Within one-shot HSE06 on r²SCAN+rVV10 orbitals and geometries, a free-standing HfO2 slab (parent phase: polar orthorhombic Pca21, orientation: (111), cation layers: 6) (polar axis c, with 1 × (OH⁻ added on the positive face and H⁺ added on the negative face), doped with 1 Si for Hf per 45 Å² cell, dopants in the outermost cation layer at the polarization's positive face) (remark: the same calculation in r2SCAN+rVV10 missed its lab check) is found to have an energy change on moving Si from the middle of the film to this site (negative if favorable) of -1.380 eV per Si.